* Si dangling bond (backed by three Si) near the interface of HfO2/SiO2 on Si(001) (model 2), 0.6 Å into the Si from interface 1, the upper (001) face of Si against SiO2, total charge 0, reaction: Si• + H2 → Si-H + H: HISS (remark: one path at one site in one model; the same calculation in HSE06 missed its lab check) energy of the initial state relative to the neutral dangling bond alone and H2 in the gas -0.01 eV, energy of the transition state relative to the neutral dangling bond alone and H2 in the gas 1.09 eV, reaction energy from separated reactants to separated products 1.02 eV
* amorphous 2:1:1 indium-gallium-zinc oxide, In atom (bonded to 6 O; 3.76 Å from the defect) at an O vacancy (charge +2; the missing O was bonded to 1 In, 1 Ga and 1 Zn; nearest metals Ga at 2.1 Å, Zn at 2.1 Å, In at 2.3 Å, In at 3.7 Å and In at 3.8 Å): DFT (r2SCAN) (remark: such values missed their lab check, which had only other elements; a learned potential made the glass; the sign means little, as η is near 1) quadrupole coupling C_Q of ¹¹⁵In 87 MHz, field-gradient asymmetry η 0.98
* reaction Pt(MeCp)(CH3)* → Pt(CH3)* + (MeCp)* on Si-terminated PtSi(011) (axes b < a < c): rev-vdW-DF2 (remark: the saddle has no imaginary mode on a rigid slab) Pt-C distance in the transition state (breaking bond) 2.58 Å, net Bader charge on the adsorbate in the transition state -0.99 e, zero-point correction to the forward barrier -0.03 eV
* β-Si3N4(0001) with 6.0 NH2 and 6.0 NH per nm², after adsorbing 5.3 HCl per nm², reaction HCl(g) → HCl(surface, split or whole), 1.50 nm² cell: HSE06//r2SCAN+rVV10 (remark: not checked against measurements) mean reaction energy (from zero up to this coverage) -0.90 eV, mean reaction energy (from 4.0 per nm² up to this coverage) -1.01 eV
* reaction Ni(iPr-dad)2* → Ni(iPr-dad)* + iPr-dad* on Ni-terminated δ-Ni2Si(100) (axes b < a < c), iPr-dad: 1,4-diisopropyl-1,4-diazabutadiene: RPBE//rev-vdW-DF2 (remark: the reactant is unbound in this method, so this means little) activation barrier from the adsorbed reactant 1.26 eV
* trimethylchlorosilane (TMCS) adsorbed on clean Cu(100), coverage 0.99 per nm², intact: vdW-DF2 (remark: the same calculation in r2SCAN+rVV10 missed its lab check) adsorption energy (negative if bound) -0.41 eV
* a-Al₂O₃ with an OH site density of 7.2 sites/nm², reaction O-H* + Ru(EtCp)(dmpd) → O-Ru(EtCp)* + Hdmpd (Ru(EtCp)(dmpd) = (2,4-dimethylpentadienyl)(ethylcyclopentadienyl)ruthenium), 1.11 nm² cell: rev-vdW-DF2//r2SCAN+rVV10 (remark: not checked against measurements; one patch of a glass that a learned potential made; the slab has a lower form) reaction energy (from the separated reactants to the adsorbed products) -0.22 eV, reaction energy (from the separated reactants to the separated products) 0.86 eV, desorption energy of the gaseous product 1.07 eV
* Si₃N₄-on-silicon system with (001) substrate orientation, N atom (bonded to 1 H at 1.02 Å and 3 Si at 1.79 to 1.88 Å; bonded to the added H; 2.0 Å into the amorphous Si3N4 from the interface) at interstitial H (charge +1; 1.5 Å into the amorphous Si3N4 from the interface) in a stack: PBEsol ΔSCF on HSE06 geometries (remark: atoms' shifts narrowly missed their lab check; one small model of the interface) core-level N 1s binding-energy shift (relative to the same atom without the defect) 2.62 eV, initial-state part of the N 1s shift (relative to the same atom without the defect) 2.44 eV, final-state (screening) part of the N 1s shift (relative to the same atom without the defect) 0.18 eV
* hydroxylated monoclinic HfO₂ (001) slab, 7.6 bridging OH per nm², 3.8 OH per nm² replaced by Cl, reaction OH(surface) + HCl(g) → Cl(surface) + H2O(g), 1.05 nm² cell: HSE06//r2SCAN+rVV10 (remark: not checked against measurements) mean reaction energy (from zero up to this coverage) -0.02 eV, mean reaction energy (from 1.9 per nm² up to this coverage) 0.05 eV
* Cu4 cluster adsorbed on clean GaAs(110), unreacted with the surface: DFT (PBEsol) (remark: the same calculation in r2SCAN+rVV10 missed its lab check; an atom lies within the surface; rests on an intact structure that is metastable against reacting with the surface; the flat form isn't level) energy of the heaped or upright form less the flat-lying form -0.07 eV
* gaseous ZnMe(vinyl), name: methyl(vinyl)zinc: CCSD(T)//ωB97X-D3(BJ) (remark: not checked against measurements) vertical ionization energy 9.55 eV, adiabatic ionization energy 9.07 eV
* YAl₃N₄ [Cm], substitutional titanium impurity at the aluminum site, an ordered alloy, on the 2a site with 4 N neighbours at a mean 1.95 Å, with the pure elements as reservoirs: hybrid DFT (HSE06) (remark: a hybrid suits this metal reservoir poorly; not checked against measurements) formation energy with Fermi level in mid gap -0.94 eV, most stable charge with Fermi level in mid gap 1 e, formation energy with Fermi level at valence band top (charge +1) -2.81 eV, formation energy with Fermi level at valence band top (charge 0) 0.15 eV